Within ωB97M-V//ωB97X-D3(BJ), the gas-phase dissociation CHF2CH2 → CH2=CF2 + H (parent molecule: 2,2-difluoroethyl radical) (remark: not checked against measurements) is found to have a bond dissociation energy at 0 K of 1.48 eV.
Within ωB97M-V//ωB97X-D3(BJ), the gas-phase dissociation GeMe3I → GeMe2I + CH3 (remark: not checked against measurements) is found to have a bond dissociation energy at 0 K of 3.34 eV.
the gas-phase dissociation SiCl(NHMe) → Si(NHMe) + Cl was studied in ωB97M-V//ωB97X-D3(BJ) (remark: not checked against measurements), where its bond dissociation energy at 0 K equals 4.62 eV.
Within PBE0-D3(BJ)//ωB97X-D3(BJ), the HSCH + H channel of gas-phase CH2SH dissociation (parent molecule: sulfanylmethyl radical) (remark: not checked against measurements) is found to have a bond dissociation energy at 0 K of 3.86 eV.
Within PBE0-D3(BJ)//ωB97X-D3(BJ), the gas-phase dissociation Ru(PhEt)(chd) → Ru(chd) + PhEt (PhEt: ethylbenzene, chd: 1,3-cyclohexadiene) (remark: not checked against measurements) is found to have a bond dissociation energy at 0 K of 3.14 eV.
the gas-phase dissociation SiH2(nBu) → SiH2 + nBu was studied in CCSD(T)//ωB97X-D3(BJ) (remark: not checked against measurements), where its bond dissociation energy at 0 K equals 2.59 eV.
the reaction SnH3(SiH3)(g) → SnH3(g) + SiH3(g) was studied in B2GP-PLYP-D3(BJ)//ωB97X-D3(BJ) (remark: not checked against measurements), where its bond dissociation energy at 0 K equals 2.86 eV.
the MoCl2Br2 + Cl channel of gas-phase MoCl3Br2 dissociation was studied in ωB97M-V//ωB97X-D3(BJ) (remark: not checked against measurements), where its bond dissociation energy at 0 K equals 1.68 eV.
the gas-phase dissociation AlMe2(OH2) → AlMe2 + H2O was studied in B2GP-PLYP-D3(BJ)//ωB97X-D3(BJ) (remark: not checked against measurements), where its bond dissociation energy at 0 K equals 0.49 eV.
the gas-phase dissociation SiMe2Cl2 → SiMe2Cl + Cl was studied in ωB97M-V//ωB97X-D3(BJ) (remark: not checked against measurements), where its bond dissociation energy at 0 K equals 5.03 eV.
Within ωB97M-V//ωB97X-D3(BJ), the Fe(OH) + O channel of gas-phase FeO(OH) dissociation (remark: not checked against measurements; unsure, as CCSD(T) disagrees; a ground state's spin is unsure) is found to have a bond dissociation energy at 0 K of 4.36 eV.
Within ωB97M-V//ωB97X-D3(BJ), the InH + I channel of gas-phase InHI dissociation (remark: not checked against measurements) is found to have a bond dissociation energy at 0 K of 1.54 eV.
Within B2GP-PLYP-D3(BJ)//ωB97X-D3(BJ), the gas-phase dissociation AlCl2(NEtMe) → AlCl2 + NEtMe (remark: not checked against measurements) is found to have a bond dissociation energy at 0 K of 3.98 eV.
the gas-phase dissociation 4-FC6H4NH2 → C6H6N (SMILES Nc1cc[c]cc1) + F (parent molecule: 4-fluoroaniline) was studied in CCSD(T)//ωB97X-D3(BJ) (remark: not checked against measurements), where its bond dissociation energy at 0 K equals 5.39 eV.
the SnBr + O channel of gas-phase SnOBr dissociation was studied in ωB97M-V//ωB97X-D3(BJ) (remark: not checked against measurements), where its bond dissociation energy at 0 K equals 3.35 eV.
Within ωB97M-V//ωB97X-D3(BJ), the gas-phase dissociation 2-C4F6 → CF3CC + CF3 (parent molecule: hexafluoro-2-butyne) (remark: not checked against measurements) is found to have a bond dissociation energy at 0 K of 5.50 eV.
Within r²SCAN-D4//ωB97X-D3(BJ), the gas-phase dissociation GaMe2(OtBu) → GaMe2 + OtBu (remark: not checked against measurements) is found to have a bond dissociation energy at 0 K of 3.92 eV.
Within r²SCAN-D4//ωB97X-D3(BJ), the gas-phase dissociation LiH → Li + H (remark: not checked against measurements) is found to have a bond dissociation energy at 0 K of 2.28 eV.
Within B2GP-PLYP-D3(BJ)//ωB97X-D3(BJ), the reaction SiF(OH)2(g) → SiF(OH)(g) + OH(g) (remark: not checked against measurements) is found to have a bond dissociation energy at 0 K of 3.41 eV.
the CO2 + H channel of gas-phase HOCO dissociation (parent molecule: hydroxyformyl radical) was studied in B2GP-PLYP-D3(BJ)//ωB97X-D3(BJ) (remark: not checked against measurements), where its bond dissociation energy at 0 K equals -0.15 eV.
the gas-phase dissociation Hf(MeCp)2Me(OMe) → Hf(MeCp)2Me + OCH3 was studied in r²SCAN-D4//ωB97X-D3(BJ) (remark: not checked against measurements), where its bond dissociation energy at 0 K equals 4.43 eV.
Within ωB97M-V//ωB97X-D3(BJ), the WBr + Br channel of gas-phase WBr2 dissociation (remark: not checked against measurements) is found to have a bond dissociation energy at 0 K of 3.85 eV.
Within PBE0-D3(BJ)//ωB97X-D3(BJ), the gas-phase dissociation Hf(NMe2)3(OEt) → Hf(NMe2)2(OEt) + NMe2 (remark: not checked against measurements) is found to have a bond dissociation energy at 0 K of 3.90 eV.
Within r²SCAN-D4//ωB97X-D3(BJ), the gas-phase dissociation InMe2(OPh) → InMe(OPh) + CH3 (remark: not checked against measurements) is found to have a bond dissociation energy at 0 K of 2.38 eV.